DFT results

Ga₂Al₄O₉ [No. 15] by r2SCAN => density 4.87 g/cm³, energy above competing phases 17 meV/atom, cohesive energy 5.91 eV/atom
beta-BiNbO₄ by r2SCAN => density 7.36 g/cm³, energy above competing phases 8 meV/atom, cohesive energy 5.64 eV/atom; vs expt.: BiNbO4 (phase not stated): density 7.297 g/cm³ (from XRD lattice parameters)
ordered Sr₀.₅Ca₀.₅TiO₃ [No. 146] by r2SCAN => density 4.55 g/cm³, energy above competing phases 15 meV/atom, cohesive energy 6.46 eV/atom
RbH₂AsO₄ [No. 43] by r2SCAN => density 3.28 g/cm³, energy above competing phases -24 meV/atom, cohesive energy 3.92 eV/atom; vs expt.: RbH2AsO4 (I-42d): density 3.28 g/cm³ (single crystal)
K₄S₃Cl₂ [No. 26] by r2SCAN+rVV10 => density 2.11 g/cm³, energy above competing phases 21 meV/atom, cohesive energy 3.26 eV/atom
NiBeAs [No. 216] by r2SCAN => density 6.28 g/cm³, energy above competing phases 96 meV/atom, cohesive energy 4.04 eV/atom, states at Fermi level 0.35 per eV per atom
CaCuIn₂ [No. 140] by r2SCAN+rVV10 => density 6.15 g/cm³, cohesive energy 3.12 eV/atom, states at Fermi level 0.479 per eV per atom
BaIn₂Sb₂ [No. 187] by r2SCAN+rVV10 => density 5.74 g/cm³, cohesive energy 3.26 eV/atom, states at Fermi level 0.006 per eV per atom